First-principles data

| crystal | symmetry | functional | bulk modulus [GPa] |
|---|---|---|---|
| Ti10Al3Sb3 | Fmm2 | r²SCAN | 124 |